Simulation summary

Calculations on a neutral W vacancy (site 2 of 4) in TaW4S9Te [R3m] (45-atom cell, from the pure elements) with r2SCAN+rVV10 yield a formation energy of 5.7 eV.
With DD-RSH-CAM, we obtain for RbLiCdS2 [C2/m] a calculated widest gap near the Fermi level of 3.882 eV and a calculated gap between filled and empty levels of 3.882 eV.
With r²SCAN, we obtain for Be on the Fe site (12-fold site) in ε-Fe₅Al₈ (substituted fraction x = 1/10) a lattice constant a of 8.774 Å, a mean distance from the doped site to its 12 nearest neighbours of 2.599 Å and a change in volume per atom of 0.226 %.
With DD-RSH-CAM, we obtain for BaInGaO4 [Imma] a calculated band gap of 3.9 eV.